Computed values

rhombohedral Pb₃SnSe₃Te in R3m, under biaxial strain of -3% in the (0001) plane, other dimensions fixed by GFN1-xTB (tight binding) => strain energy 31.50 meV/atom, direction-averaged in-plane stress σip (positive for tension) -6.764 GPa
BeZn3S2TeSe in Amm2 by r2SCAN => mean bond length at the Te site for 4-fold coordination 2.513 angstrom
orthorhombic LaGe₅ in Immm, (100) plane strained biaxially by +2.25% by HSE06 => volume 21.6 Å^3/atom
LuTi2Ga4 in I4/mmm, +3.6% uniaxial strain along [001] by PET-OMAD-S (machine-learned potential) => volume 17.1 Å^3/atom